- the gas-phase reaction SbH2(NMe2) → SbH3 + MeN=CH2: r2SCAN-D4//PBE0-D3(BJ) (remark: not checked against measurements) activation enthalpy at 298 K (one step) 267.4 kJ/mol
- gas-phase reaction SbH2(OtBu) → SbH + tBuOH: PBE0-D3(BJ) (remark: not checked against measurements; the products need a change of spin) activation enthalpy at 298 K (one step) 183.3 kJ/mol, activation entropy at 298 K and 1 bar (one step) 0 J/(mol K)
- gas-phase reaction Si3H8 → SiH3SiSiH3 + H2: rev-vdW-DF2//PBE0-D3(BJ) (remark: the same calculation in ωB97M-V missed its lab check on main-group barriers; the saddle lies below the separated products) activation enthalpy at 298 K (one step) 180.0 kJ/mol
- the gas-phase abstraction Rh(cod)Cp + CH3 → Rh(cyclo[CH2CH2CHCHCH2CHCHCH])Cp + CH4, cod: 1,5-cyclooctadiene: ωB97M-V//ωB97X-D3(BJ) (remark: this method missed its lab check on activation energies) activation enthalpy at 298 K (from separated reactants, doublet path) 34.9 kJ/mol
- gas-phase ligand exchange SiH3N(CH3)2 + Al(C2H5)3 → SiH3CH2CH3 + Al(N(CH3)2)(C2H5)2: r2SCAN-D4//ωB97X-D3(BJ) (remark: not checked against measurements) activation enthalpy at 298 K (from separated reactants, singlet path) -4.8 kJ/mol
- the gas-phase reaction GeCl3(StBu) → GeCl3(SH) + Me2C=CH2: ωB97M-V//PBE0-D3(BJ) (remark: not checked against measurements) activation enthalpy at 298 K (one step) 176.2 kJ/mol, Gibbs energy of activation at 298 K and 1 bar (one step) 170 kJ/mol, Gibbs energy of activation at 500 K and 1 bar (one step) 167 kJ/mol, Gibbs energy of activation at 700 K and 1 bar (one step) 164 kJ/mol
- gas-phase reaction CH3CH2CH2N(CH3)CH3 → HN(CH3)2 + CH3CHCH2: ωB97M-V//PBE0-D3(BJ) (remark: this method missed its lab check on main-group barriers) activation enthalpy at 298 K (one step) 280.6 kJ/mol
- gas-phase reaction SiH3(tBu) → SiH2 + isobutane: ωB97M-V//PBE0-D3(BJ) (remark: this method missed its lab check) activation enthalpy at 298 K (one step) 290.0 kJ/mol, Gibbs energy of activation at 298 K and 1 bar (one step) 286 kJ/mol, Gibbs energy of activation at 500 K and 1 bar (one step) 284 kJ/mol, Gibbs energy of activation at 700 K and 1 bar (one step) 282 kJ/mol
- gas-phase ligand-exchange reaction SiH2Cl2 + Al(CH3)3 → SiH2ClCH3 + Al(CH3)2Cl: PW6B95-D3(BJ)//ωB97X-D3(BJ) (remark: not checked against measurements) activation enthalpy at 298 K (from separated reactants, singlet path) 48.4 kJ/mol
- gas-phase ligand-exchange reaction SiBr4 + SiH2Cl2 → SiBr3Cl + SiH2BrCl: PW6B95-D3(BJ)//ωB97X-D3(BJ) (remark: not checked against measurements) activation enthalpy at 298 K (from separated reactants, singlet path) 171.2 kJ/mol
- gas-phase reaction Mo((CH3)3CN)2Cl2 → Mo((CH3)3CN)(NH)Cl2 + CH3C(CH2)CH3: ωB97M-V//PBE0-D3(BJ) (remark: this method missed its lab check on main-group barriers) activation enthalpy at 298 K (one step) 231.0 kJ/mol
- the gas-phase reaction Ni(dmamp)2 + H2 → NiH(dmamp) + Hdmamp, dmamp: 1-dimethylamino-2-methyl-2-propoxo: PBE0-D3(BJ) (remark: not checked against measurements; the saddle lies below the separated products; a ground state's spin is unsure; the products need a change of spin; oxidative addition wasn't searched) activation enthalpy at 298 K (one step, from separated reactants) 108.1 kJ/mol, activation entropy at 298 K and 1 bar (one step, from separated reactants) -108 J/(mol K)
- gas-phase reaction AlH(N(CH3)2)2 → AlH2(N(CH3)2) + CH3NCH2: ωB97M(2)//PBE0-D3(BJ) (remark: the same calculation in ωB97M-V missed its lab check on main-group barriers) activation enthalpy at 298 K (one step) 183.1 kJ/mol
- the gas-phase reaction Ti(N(CH3)2)2Cl2 → TiH(N(CH3)2)Cl2 + CH3NCH2: RPBE//PBE0-D3(BJ) (remark: the same calculation in ωB97M-V missed its lab check on main-group barriers) activation enthalpy at 298 K (one step) 200.2 kJ/mol
- gas-phase reaction Ir(CH2CHCH2)(CO)3 + N2H4 → Ir(NH2NH)(CO)3 + CH3CHCH2: PW6B95-D3(BJ)//ωB97X-D3(BJ) (remark: the same calculation in ωB97M-V missed its lab check on activation energies) activation enthalpy at 298 K (from separated reactants, singlet path) 67.1 kJ/mol
- gas-phase reaction W(NEtMe)5 → W(NHMe)(NEtMe)4 + C2H4: PBE0-D3(BJ) (remark: not checked against measurements) activation enthalpy at 298 K (one step) 227.0 kJ/mol, activation entropy at 298 K and 1 bar (one step) -4 J/(mol K)
- reaction AlH(CH3)2(g) + SiHCl3(g) → AlH(SiCl3)(CH3)(g) + CH4(g): ωB97M-V//ωB97X-D3(BJ) (remark: not checked against measurements) activation enthalpy at 298 K (from separated reactants, singlet path) 125.2 kJ/mol
- the gas-phase reaction P(nPr)3 → PH(nPr)2 + propene: CCSD(T)//PBE0-D3(BJ) (remark: not checked against measurements) activation enthalpy at 298 K (one step) 297.3 kJ/mol
- the gas-phase reaction P(OMe)3 + H2O → P(OH)(OMe)2 + MeOH: PBE0-D3(BJ) (remark: not checked against measurements; the barrier from the reactants' complex may be much higher) activation enthalpy at 298 K (one step, from separated reactants) 148.8 kJ/mol, activation entropy at 298 K and 1 bar (one step, from separated reactants) -164 J/(mol K)
- gas-phase reaction PtO2 → Pt + O2: PBE0-D3(BJ) (remark: the same calculation in ωB97M-V missed its lab check on main-group barriers) activation enthalpy at 298 K (one step) 357.9 kJ/mol, activation entropy at 298 K and 1 bar (one step) 12 J/(mol K)
- the gas-phase reaction Zn(C2H5)F → ZnHF + C2H4: CCSD(T)//PBE0-D3(BJ) (remark: the same calculation in ωB97M-V missed its lab check on main-group barriers) activation enthalpy at 298 K (one step) 227.4 kJ/mol
- the gas-phase reaction ZnH2 + H2S → ZnH(SH) + H2: r2SCAN-D4//PBE0-D3(BJ) (remark: not checked against measurements; the barrier from the reactants' complex may be much higher) activation enthalpy at 298 K (one step, from separated reactants) 37.9 kJ/mol
- gas-phase reaction MoCl5 + Si(OOH)(OSiH3)3 → Mo(OOSi(OSiH3)3)Cl4 + HCl, second reactant: a molecular model of a hydroperoxide; surface modeled: silica: ωB97M-V//ωB97X-D3(BJ) (remark: not checked against measurements; another of the model's groups binds in the highest saddle, which may lie too low) activation enthalpy at 298 K (from separated reactants, doublet path) 2.2 kJ/mol
- the gas-phase ligand exchange SiCl(CH3)3 + SiH3N(CH3)2 → Si(CH3)3(N(CH3)2) + SiH3Cl: PW6B95-D3(BJ)//ωB97X-D3(BJ) (remark: not checked against measurements) activation enthalpy at 298 K (from separated reactants, singlet path) 106.8 kJ/mol
- gas-phase reaction In(tBu)Cl2 → InHCl2 + Me2C=CH2: r2SCAN-D4//PBE0-D3(BJ) (remark: not checked against measurements) activation enthalpy at 298 K (one step) 201.3 kJ/mol
- the gas-phase reaction Rh(EtCp)(cod) + NH3 → Rh(NH2)(cod) + EtCpH, cod: 1,5-cyclooctadiene: PBE0-D3(BJ) (remark: not checked against measurements; the saddle lies below the separated products; the barrier from the reactants' complex may be much higher) activation enthalpy at 298 K (one step, from separated reactants) 142.3 kJ/mol, activation entropy at 298 K and 1 bar (one step, from separated reactants) -150 J/(mol K)
- the gas-phase reaction SiH3Br → SiH2 + HBr: r2SCAN-D4//ωB97M-V (remark: the same calculation in ωB97M-V missed its lab check on main-group barriers; the saddle lies below the separated products) activation enthalpy at 298 K (one step) 284.6 kJ/mol
- gas-phase protolysis MoCp(CO)2(NO) + HCl → MoCl(CO)2(NO) + CpH: PW6B95-D3(BJ)//ωB97X-D3(BJ) (remark: the same calculation in ωB97M-V missed its lab check on activation energies) activation enthalpy at 298 K (from separated reactants, singlet path) 105.3 kJ/mol
- the gas-phase reaction Nb(OEt)5 + HF → NbF(OEt)4 + EtOH: r2SCAN-D4//PBE0-D3(BJ) (remark: not checked against measurements; the reactants first form a complex; a lower saddle may have been missed; the barrier from the reactants' complex may be much higher) activation enthalpy at 298 K (one step, from separated reactants) -44.5 kJ/mol
- gas-phase reaction NbCl5 + HF → NbFCl4 + HCl: r2SCAN-D4//PBE0-D3(BJ) (remark: not checked against measurements; the barrier from the reactants' complex may be much higher) activation enthalpy at 298 K (one step, from separated reactants) -11.1 kJ/mol
- the gas-phase reaction CH3C(O)OH + Si(OCH3)(OSiH3)3 → CH3OH + Si(OSiH3)3(OC(O)(CH3)), second reactant: a molecular model of a methoxy group; surface modeled: silica: PW6B95-D3(BJ)//ωB97X-D3(BJ) (remark: not checked against measurements) activation enthalpy at 298 K (from separated reactants, singlet path) 18.7 kJ/mol
- gas-phase ligand exchange SiH2Cl2 + SiH2Cl2 → SiHCl3 + SiH3Cl: PW6B95-D3(BJ)//ωB97X-D3(BJ) (remark: not checked against measurements) activation enthalpy at 298 K (from separated reactants, singlet path) 158.1 kJ/mol